## Sn4SbP2 in R-3m, (10-11) surface, 10.5 Å film
HSE06 results
remark: doubtful: it includes the strain energy of another functional's geometry
γ_surf: 0.4 J/m^2

## ScTe₄ in P4/mcc, tetragonal, (101) slab, film thickness 9.7 Å
r2SCAN results
γ_surf: 0.2 J/m^2

## VWMoGe₆ in Fmm2, orthorhombic, (100) slab, film thickness 4.6 Å
MS0 results
remark: doubtful: it includes the strain energy of another functional's geometry
γ_surf: 1.8 J/m^2

## SrAg₂GeSi in I4mm, tetragonal, (100) slab, film thickness 6.6 Å
r2SCAN+rVV10 results
γ_surf: 1.2 J/m^2

## CdBiS2Cl in C2/m, (100) surface, 12.7 Å film
HSE06 results
γ_surf: 0.3 J/m^2

## TiRu₆Si₅ in Cmmm, orthorhombic, (010) slab, film thickness 12.4 Å
PBEsol results
γ_surf: 1.9 J/m^2

## Y₅PdIn₄ in P4/mmm, tetragonal, (110) slab, film thickness 5.0 Å
r2SCAN results
γ_surf: 0.9 J/m^2

## TiNi₂Cu in Pmmn, orthorhombic, (100) slab, film thickness 4.2 Å
r2SCAN results
γ_surf: 2.1 J/m^2

## SrRhF6 in R-3m, (11-20) surface, 7.2 Å film
r2SCAN results
γ_surf: 0.2 J/m^2

## titanium monoboride in Cmcm, orthorhombic, (100) slab, film thickness 6.5 Å
PBEsol results
γ_surf: 3.5 J/m^2

## LaYBC₂ in I4mm, tetragonal, (100) slab, film thickness 9.4 Å
HSE12 results
remark: doubtful: it includes the strain energy of another functional's geometry
γ_surf: 1.5 J/m^2

## ordered AgCl₀.₅Br₀.₅ in I4̄2d, tetragonal, (110) slab, film thickness 10.6 Å
r2SCAN results
γ_surf: 0.1 J/m^2